Simulation summary

Crystal  Functional  Remark  Adsorption energy from the free atom (negative if bound) [eV]
a single Nb adatom on Ru(10-10)  r2SCAN+rVV10  this method missed its lab check on metal adatoms; the slab's magnetism may be an artefact  -7.089
a single Os adatom on bare TaC(100)  r2SCAN+rVV10  this method missed its lab check on metal adatoms  -5.331
single O atom adsorbed on clean ZrN(100)  RPBE  not checked against measurements; the program warned about an electronic state  -6.182
isolated Pt adatom on monolayer WS2 under 1.5% biaxial tensile strain  r2SCAN+rVV10  this method missed its lab check on metal adatoms  -2.901